[HSE] RbLiZn3O4 (rubidium lithium zinc oxide) (space group No. 8): mean radius of the first coordination shell around the zinc site = 2.074 Å